Simulation summary

| compound | space group | functional | permittivity at 633 nm (ε1) | permittivity at 633 nm (ε2) |
|---|---|---|---|---|
| Ba<sub>3</sub>Cu<sub>2</sub>Sn<sub>4</sub> | #12 | DFT (r2SCAN) | 1.6 | 11 |
| La<sub>4</sub>RhIn<sub>12</sub> | #229 | DFT (r2SCAN) | -9.6 | 26 |
| Nb2Ni12P7 | P-6 | DFT (r2SCAN) | 0.61 | 19 |
| NiPdCu6 | P4/mmm | DFT (r2SCAN) | -10 | 17 |
| YNiSn2 | Cmcm | DFT (r2SCAN) | 3.3 | 21 |
| Nb2MnFe | Fm-3m | DFT (r2SCAN) | 6.6 | 39 |
| AcRh2Si | Cmcm | DFT (r2SCAN) | 2.4 | 20 |
| ScRuRhGa | F-43m | DFT (r2SCAN) | 2.1 | 18 |
| Mn<sub>2</sub>Fe | #63 | DFT (r2SCAN) | -1.3 | 21 |
| TiVCAs | #187 | DFT (r2SCAN) | -1.6 | 18 |
| La<sub>2</sub>Re<sub>3</sub>B<sub>7</sub> | #54 | DFT (r2SCAN) | 7.2 | 22 |
| Ta<sub>8</sub>Rh | #139 | DFT (r2SCAN) | -8.4 | 23 |